Calculated properties

r2SCAN+rVV10 gives the etch step (*O)2(*S)SiF + HF(g) + NH3(g) → (*O)(*S)SiF2 + *OH + NH3(g) (HF breaking the Si-O back bond, with NH3 as the proton's relay; S in place of one of the site's O neighbours) on SiO2(101) (α-cristobalite) with a surface hydroxyl density of 4.9 nm⁻² in the form of single silanols (surface unit cell of 1.63 nm²) (remark: the saddle covers only a later part of the step) a Bader charge of the reacting O atom at the transition state of -1.52 e, a Bader charge of the reacting Si atom at the transition state of 3.24 e, a Bader charge of the reacting F atom at the transition state of -0.87 e and a Bader charge of the reacting N atom at the transition state of -1.10 e.

r2SCAN+rVV10 gives the reaction C3H9Si* + H2 → C3H10Si + H* at a full inhibitor layer of (dimethylamino)trimethylsilane (bound by SiMe3(NMe2) + H* → SiC3H9* + C2H7N; 2.7 per nm²) on amorphous Al2O3 with 7.2 OH per 100 Å² of surface (1.11 nm² surface unit cell) (remark: one patch of a glass that a learned potential made; the slab has a lower form) a Bader charge of the reacting O atom at the transition state of -1.55 e and a Bader charge of the reacting Si atom at the transition state of 2.97 e.